Calculated properties

| Compound | Symmetry | Theory | Volume [Å³ per atom] |
|---|---|---|---|
| rhombohedral Bi1 Sb1 Sn2 Te5 | R3m, No. 160 | rVV10 | 35.4 |